DFT results

## Y<sub>2</sub>FeC (Immm), -1% equibiaxial strain in (001)
PBEsol+SOC results
N(E) within ~0.2 eV of E<sub>F</sub>: 0.786 states/eV per atom
largest local spin magnetic moment μ<sub>spin</sub>: 0.783 Bohr magnetons
maximum absolute site-resolved orbital moment m<sub>orb</sub>: 0.012 Bohr magnetons

## TaPd<sub>7</sub> (Fm-3m)
hybrid DFT (HSE06) results
N(E) within ~0.2 eV of E<sub>F</sub>: 0.323 states/eV per atom

## CrFe<sub>4</sub>Rh (F-43m), +2.25% biaxial strain in (001), no Poisson relaxation
DFT (LDA) results
remark: doubtful
N(E) within ~0.2 eV of E<sub>F</sub>: 0.937 states/eV per atom
DOS spin polarization near E<sub>F</sub>: 24.04 %
largest local spin magnetic moment μ<sub>spin</sub>: 1.818 Bohr magnetons
MAE per atom (> 0 for easy axis): -0.018 meV atom⁻¹
volumetric magnetocrystalline anisotropy K<sub>mc</sub> (positive for easy axis, negative for easy plane): -0.257 MJ/m³
orbital moment of the most magnetic element: 0.013 Bohr magnetons

## niobium gallium carbide (R3m)
DFT (r2SCAN) results
N(E) within ~0.2 eV of E<sub>F</sub>: 0.379 states/eV per atom
mean Fermi speed: 5.024 10⁵ m/s
isotropic shear modulus μ (Hill approximation): 115.7 GPa
VRH Young's modulus: 288.7 GPa
elastic constant C<sub>11</sub>: 337.6 GPa
elastic constant C<sub>12</sub>: 99.17 GPa

## Cr<sub>4</sub>Zn<sub>2</sub>CO (P-3m1)
MVS results
remark: not the ground state; doubtful
N(E) within ~0.2 eV of E<sub>F</sub>: 1.041 states/eV per atom

## hexagonal uranium disilicide
PBEsol+SOC results
N(E) within ~0.2 eV of E<sub>F</sub>: 1.797 states/eV per atom
largest local spin magnetic moment μ<sub>spin</sub>: 0.917 Bohr magnetons
maximum absolute site-resolved orbital moment m<sub>orb</sub>: 1.343 Bohr magnetons

## InBiS<sub>2</sub> (R-3m)
r²SCAN+rVV10 results
N(E) within ~0.2 eV of E<sub>F</sub>: 0.132 states/eV per atom

## Fe<sub>5</sub>Al<sub>3</sub> (Im-3m)
hybrid DFT (HSE06) results
N(E) within ~0.2 eV of E<sub>F</sub>: 0.218 states/eV per atom
DOS spin polarization near E<sub>F</sub>: 4.36 %
largest local spin magnetic moment μ<sub>spin</sub>: 3.020 Bohr magnetons

## InTa3Bi5 (P6/mmm)
DFT (LDA) results
N(E) within ~0.2 eV of E<sub>F</sub>: 0.525 states/eV per atom

## Te<sub>3</sub>Se<sub>4</sub> (C2/m), at p = 1.5 GPa
r²SCAN+D3(BJ) results
N(E) within ~0.2 eV of E<sub>F</sub>: 0.111 states/eV per atom

## Co3Cu5 (P4/mmm)
hybrid DFT (HSE06) results
N(E) within ~0.2 eV of E<sub>F</sub>: 0.329 states/eV per atom
DOS spin polarization near E<sub>F</sub>: -45.94 %
largest local spin magnetic moment μ<sub>spin</sub>: 2.149 Bohr magnetons

## TiSnS<sub>2</sub>Se<sub>2</sub> (Cm), -2.4% uniaxial deformation along [010]
HISS results
N(E) within ~0.2 eV of E<sub>F</sub>: 0.117 states/eV per atom

## Ta<sub>2</sub>Ni<sub>3</sub> (P4/nmm), +1% equibiaxial strain in (001)
DFT-PBEsol results
N(E) within ~0.2 eV of E<sub>F</sub>: 0.500 states/eV per atom
energy difference ΔE with respect to the unstrained lattice: 2.947 meV atom⁻¹
⟨σ<sub>∥</sub>⟩ (tension positive): 3.624 GPa

## 2H-tantalum disulfide (P6<sub>3</sub>/mmc)
optB86b-vdW results
N(E) within ~0.2 eV of E<sub>F</sub>: 0.789 states/eV per atom

## Ba<sub>2</sub>CoAgN (P4/mmm)
r²SCAN+rVV10 results
N(E) within ~0.2 eV of E<sub>F</sub>: 0.437 states/eV per atom

## FeTa<sub>2</sub>TeS<sub>5</sub> (Cm)
rVV10 results
N(E) within ~0.2 eV of E<sub>F</sub>: 0.352 states/eV per atom
DOS spin polarization near E<sub>F</sub>: -50.56 %
largest local spin magnetic moment μ<sub>spin</sub>: 2.135 Bohr magnetons

## Ta<sub>3</sub>Co<sub>5</sub> (Cmmm), -3.6% strain along the [010] axis, no transverse cell relaxation
TM results
N(E) within ~0.2 eV of E<sub>F</sub>: 0.904 states/eV per atom

## ScRh5Sb (P4/mmm)
hybrid DFT (HSE06) results
N(E) within ~0.2 eV of E<sub>F</sub>: 0.543 states/eV per atom

## SbInPAs (R3m), at p = 4 GPa
LDA+SOC results
N(E) within ~0.2 eV of E<sub>F</sub>: 0.252 states/eV per atom
mean Fermi speed: 5.374 10⁵ m/s

## TlPtF3 (Pm-3m)
BLYP results
N(E) within ~0.2 eV of E<sub>F</sub>: 0.297 states/eV per atom
isotropic shear modulus μ (Hill approximation): 11.38 GPa
VRH Young's modulus: 32.29 GPa
elastic constant C<sub>11</sub>: 94.42 GPa
elastic constant C<sub>12</sub>: 51.69 GPa
elastic constant C<sub>44</sub>: 7.26 GPa

## Pd<sub>4</sub>PtNi<sub>5</sub> (C2/m)
DFT-PBEsol results
N(E) within ~0.2 eV of E<sub>F</sub>: 1.556 states/eV per atom
DOS spin polarization near E<sub>F</sub>: -70.78 %
largest local spin magnetic moment μ<sub>spin</sub>: 0.786 Bohr magnetons

## AuCu2In2 (I4mm)
hybrid DFT (HSE06) results
N(E) within ~0.2 eV of E<sub>F</sub>: 0.284 states/eV per atom

## W<sub>2</sub>Pt<sub>3</sub> (P3m1), at p = 12 GPa
DFT-PBEsol results
N(E) within ~0.2 eV of E<sub>F</sub>: 0.761 states/eV per atom

## La<sub>3</sub>Zn<sub>2</sub>Sn<sub>2</sub> (Immm)
DFT-PBEsol results
N(E) within ~0.2 eV of E<sub>F</sub>: 0.903 states/eV per atom